Computed values

GeSi2 in Fmmm
functional: DFT (r2SCAN)
lattice parameter along the a axis: 3.893 Å
cell length b: 9.467 Å
lattice constant c: 28.81 Å